- V2ScO6 (Cm, monoclinic): r2SCAN+U phonon mean free path at 50% cumulative lattice thermal conductivity at 300 K (BTE, r2SCAN+U) 7.0 nm, r2SCAN+U BTE 4ph share of heat-carrying phonon scattering at T = 300 K 12.4 %